First-principles data

[LDA] perovskite BaTiO3 with 1 Al for Ti and 1 Ta for Ti in 8 formula units, lowest arrangement found, stress-free, space group Cm, pseudocubic axes a ≤ b ≤ c (remark: the same calculation in r2SCAN+rVV10 missed its lab check; the cell is polar, so this may be a frozen ferroelectric's response): a-axis soft-mode frequency = 123 cm-1, soft-mode frequency along the b axis = 121 cm-1, polar soft-mode frequency ωSM along c = 121 cm-1, relative weight of the soft mode in the phonon part of the permittivity (E ∥ a) = 0.14, relative contribution of the soft mode to the lattice dielectric constant along b = 0.24, soft-mode fraction of the ionic dielectric constant along c = 0.24
[ωB97X-D3(BJ)] gaseous AlF3⁻, doublet, anion of: aluminium trifluoride: harmonic vibrational frequency of mode 1 of 6 (ascending order) = 221 cm-1, harmonic vibrational frequency of mode 2 of 6 (ascending order) = 224 cm-1, harmonic vibrational frequency of mode 3 of 6 (ascending order) = 314 cm-1, harmonic vibrational frequency of mode 4 of 6 (ascending order) = 624 cm-1, harmonic vibrational frequency of mode 5 of 6 (ascending order) = 741 cm-1, harmonic vibrational frequency of mode 6 of 6 (ascending order) = 741 cm-1
[HSE06 on r²SCAN geometries] amorphous mixed oxide of indium, gallium and zinc in the atomic proportions 1:1:4, O atom (bonded to 1 Ga and 3 Zn; 3.85 Å from the defect) at an O vacancy (charge 0; the missing O was bonded to 1 In, 1 Ga and 1 Zn; nearest metals In at 1.9 Å, Zn at 2.0 Å, Ga at 2.0 Å, Zn at 3.2 Å and Zn at 3.3 Å) (remark: such values missed their lab check; a learned potential made the glass; it may ionize in a larger cell): ¹⁷O quadrupole coupling constant (C_Q) = 1.43 MHz
[transition-state theory on optB88-vdW//r²SCAN+rVV10] α-cristobalite SiO2(101) slab terminated with OCH3 at 4.9 groups/nm², reaction OMe* + aniline → NHPh* + MeOH, 1.63 nm² slab cell, gas phase at 10 Pa (remark: r2SCAN+rVV10 missed its lab check on sticking probabilities): Arrhenius activation energy Ea with the adsorbed state as initial state, T = 250 °C = 1.88 eV, log10 of the forward rate constant from the adsorbed state (s⁻¹) at 250 °C = -7.6, base-10 logarithm of the reverse rate coefficient in s⁻¹ at 250 °C = -2.3, log10 of the reactive sticking probability at 250 °C = -18.4
[r²SCAN+rVV10] bare, unpassivated amorphous InGaZnO4, C atom (bonded to H and 2 C; one of 5 alike) of intact adsorbed aniline, θ = 0.86 nm⁻² (remark: one small patch, and a learned potential made the glass): d_C-H = 1.08 Å, bonded C–C distance = 1.39 Å, vertical offset Δz from the highest non-H atom of the pre-adsorption surface = 1.1 Å
[rev-vdW-DF2 on r²SCAN+rVV10 geometries] carbon-doped oxide (SiCOH) with one CH3 for every three Si (amorphous Si30C10O55H30 model), reaction Si-O + H2O → Si-OH + H-O of one molecule with one Si-O bond, mean value for 3 representative bonds (remark: barely checked against measurements; the glass is a bond-switching model; probably about 0.2 eV too low, to judge by coupled cluster on molecules; at some sites a higher saddle may lie on the way): energy of the transition state with respect to the separated reactants (free molecule and glass) = 1.39 eV, ΔE‡ relative to the molecule's lowest minimum beside the bond = 1.72 eV
[LAK on r²SCAN geometries] amorphous In-Ga-Zn oxide (In:Ga:Zn = 1:3:2), O atom (bonded to 1 In, 1 Ga and 1 Zn; 2.83 Å from the defect) at an O vacancy (charge 0; the missing O was bonded to 2 In, 1 Ga and 1 Zn; nearest metals In at 1.8 Å, In at 1.9 Å, Ga at 2.2 Å, Zn at 2.5 Å and Ga at 3.6 Å) (remark: such values missed their lab check; a learned potential made the glass): ¹⁷O quadrupole coupling constant (C_Q) = 4.27 MHz
[PBE0-D3(BJ)//ωB97X-D3(BJ)] formation of the BCl2(PH3)⁺/Cl⁻ ion pair in electron collisions with free BCl3(PH3) molecules (remark: not checked against measurements): 0 K thermochemical threshold energy = 7.07 eV
[B2GP-PLYP-D3(BJ)//ωB97X-D3(BJ)] gas-phase dissociation Te(SiMe3)Cl → Te(SiMe3) + Cl (remark: not checked against measurements): BDE at 0 K = 2.55 eV
[HSE06 (relaxed in HSE06) + transition-state theory with r²SCAN prefactors] O vacancy binding two H atoms in amorphous In-Ga-Zn-O (In:Ga:Zn = 2:3:1), site-averaged (remark: a learned potential made the glass; not checked against measurements; in r2SCAN it would probably ionise first at some sites; a larger cell would probably lower r2SCAN's barrier at some sites): log10 rate constant (s⁻¹) for the lowest-barrier formation of H2 from two metal-bound H, q = 0, T = 100 °C = -4.7, log10 rate constant (s⁻¹) for the lowest-barrier formation of H2 from two metal-bound H, q = 0, T = 250 °C = 0.5, log10 rate constant (s⁻¹) for the lowest-barrier formation of H2 from two metal-bound H, q = 0, T = 400 °C = 3.4
[PBE0-D3(BJ)/SMD//B3LYP-D4] aqueous reaction Al(OH)2(H2O)-OSi(OH)3 + F⁻ (Al–O cleavage, Al silicate cluster model), 3 extra explicit H2O, [etchant] = 1 M, incoming ligand coordinates to the metal first (remark: this method missed its lab check; includes the metal's uptake of water; the metal may hold too few waters; forms with a further bridge, which can be much lower, were left out): free energy of the pre-reaction complex with respect to the isolated reactants at 25 °C = -21.0 kJ/mol, Gibbs free energy of the first transition state (Al-F bond formation) relative to the separated reactants at 25 °C = 13.5 kJ/mol, ΔG of the first intermediate (bond unbroken, new non-aqua ligand on the metal) vs. separated reactants at 25 °C = -57.4 kJ/mol, G(TS2, 2 H transfers) − G(separated reactants) at 25 °C = 7.8 kJ/mol, Gibbs energy of the 2nd intermediate with respect to the infinitely separated reactants at 25 °C (bond retained, new group other than water coordinated to the metal) = -9.9 kJ/mol, ΔGPC relative to isolated reactants (T = 25 °C) = -37.3 kJ/mol
[HSE06-D3(BJ)//r²SCAN+rVV10] chlorinated α-Al2O3(0001), with 5.1 terminal Cl and 5.1 bridging OH per nm², etch step *AlCl + *OH + HCl(g) → *AlCl-Cl + H2O(g) (HCl turning OH into H2O), surface area of 1.37 nm² per cell (remark: not checked against measurements): barrier height measured from the adsorbed state = 1.42 eV, energy of the transition state relative to the isolated reactants = 1.21 eV